Simulation summary

HfV3Al2C2 in #156, Mo substituting for vanadium (Mo_V) (site 3 of 3), on 1 of 12 sublattice sites | SOGGA11 | density of states within about 0.4 eV of the Fermi level: 0.579 states/eV per atom
PdAu2Al6 in #71, (100) face, 8.5-Å-thick slab | LDA | density of states within about 0.2 eV of the Fermi level: 0.444 states/eV per atom
CrPd2Au in #123 | HISS (remark: doubtful: the run may have ended in a false, metastable or unconverged electronic or spin state) | density of states within about 0.4 eV of the Fermi level: 0.451 states/eV per atom | spin polarisation near the Fermi level: 46.60 % | largest spin moment on one atom: 4.078 μB
ordered Rb0.5K1.5CuAs in #6, Zn substituting for Cu (ZnCu), on 1 of 8 sublattice sites | LDA (remark: doubtful: it includes the strain energy of another functional's geometry) | substitution energy: 0.31 eV
Rb2TlP in #38 | MACE-MPA-0+D3(BJ) (machine-learned potential) | shear modulus (Hill average): 8.02 GPa | Young's modulus (Hill average): 21.40 GPa | Poisson's ratio (Hill average): 0.334 | longitudinal speed of sound in a polycrystal: 2.627 km/s | transverse speed of sound in a polycrystal: 1.310 km/s | elastic Debye temperature: 132.4 K
SrCaMoAgO6 in Cm | PBEsol | volume: 13.1 Å³/atom
ordered CoGa0.5Al0.5 in #225, (110) face, 10.0-Å-thick slab | MACE-MPA-0 (machine-learned potential) | surface energy: 1.79 J/m2
MgCd2Zn3Te6 in Pmm2, Se substituting for Te (site 3 of 6), 1 in 12 | r2SCAN50 | theoretical widest gap near the Fermi level: 4.390 eV | theoretical gap between filled and empty levels: 4.390 eV